## (151)-oriented La5NSe4 surface (space group No. 12)
r2SCAN meta-GGA results
surface energy γ: 0.56 J m⁻²

## (201)-oriented CaAg2V4O12 surface (space group No. 125)
r2SCAN meta-GGA results
surface energy γ: 0.63 J m⁻²